When initially bare Cu(110), after adsorbing 1.4 Cl per nm² (0.72 nm² cell) is calculated with r²SCAN+rVV10 (remark: from a provisional projection), the mean Cl-Cu ICOHP for added chlorine bonded to 2 Cu is -1.80 eV and the ICOBI bond index of the Cl–Cu bonds, averaged over added Cl with Cu coordination number 2 is 0.24.